PBEsol ΔSCF on r2SCAN geometries predicts that B on Ga's site next to Cu on Ga's site in zinc-blende GaAs (space group F-43m) (charge -2, atom: Cu with 4 As at 2.36 to 2.38 Å, part of the defect) (remark: such values missed their lab check, which had only other elements; one k-point can split like atoms by about 0.3 eV) has a Cu 2p core-level shift with respect to Cu_Ga in the -2 charge state of -0.01 eV.
HSE06 ΔSCF on r2SCAN geometries gives the Zr$_\text{Hf}$–Cu$_\text{i}$ center in monoclinic hafnium dioxide (charge -1, atom: Cu with 4 O at 1.95 to 2.38 Å, 4 Hf at 2.54 to 2.81 Å and 1 Zr at 2.58 Å, part of the defect) (remark: such values missed their lab check, which had only other elements) a Cu 2p core-level shift with respect to Cu_Hf in the -3 charge state of 2.40 eV.
PBEsol ΔSCF on r2SCAN geometries predicts that the point defect Cu$_\text{Si}$ in zincblende SiGe (an ordered alloy, charge -3, atom: Cu with 4 Ge at 2.29 Å, part of the defect) (remark: such values missed their lab check, which had only other elements; one k-point can split like atoms by about 0.3 eV; less sure, as charge may have moved towards the hole) has a Cu 2p binding energy minus that of interstitial copper in charge state +1 of -2.09 eV.